According to r2SCAN, an In atom (bonded to 5 O; 3.92 Å from the defect) at interstitial H (charge +1; as a hydroxyl; nearest metals Ga at 2.3 Å, Zn at 2.6 Å, Ga at 2.9 Å, In at 3.1 Å and Ga at 3.2 Å) in amorphous indium gallium zinc oxide with an atomic ratio of In:Ga:Zn = 2:2:1 (remark: such values missed their lab check, which had only other elements; a learned potential made the glass; includes a lasting rearrangement of the glass) has a ¹¹⁵In NMR quadrupolar coupling parameter C_Q of -162 MHz and a quadrupolar asymmetry parameter ηQ of 0.78.
According to LAK on r²SCAN geometries, an In atom (with a share of the trapped electrons; neighbours O at 2.10, 2.14 and 2.21 Å; nearest metal Zn at 2.63 Å; 4.96 Å from the defect) at interstitial H (charge -1; as a hydroxyl; nearest metals Zn at 2.4 Å, In at 2.7 Å, Ga at 3.0 Å, Zn at 3.4 Å and Zn at 4.0 Å) in low-density amorphous InGaZnO4 (4.75 g/cm³) (remark: such values missed their lab check, which had only other elements; a learned potential made the glass; metals trap two of the electrons, and in HSE06 such forms are almost never as stable as charge +1; includes a lasting rearrangement of the glass) has a ¹¹⁵In NMR quadrupolar coupling parameter C_Q of -332 MHz and a quadrupolar asymmetry parameter ηQ of 0.23.